crystal & space group & functional & remark & mixing energy relative to Ga$_{2}$TeSe and Ga$_{2}$TeS in the P$\bar{6}$m2 structure [meV atom⁻¹] \\
\hline
Ga$_{8}$Te$_{4}$SeS$_{3}$ & P3m1, #156 & PET-OMat-S+D3(BJ) (machine-learned potential) & doubtful: the cell and its end members may not have kept one structure & 1.592 \\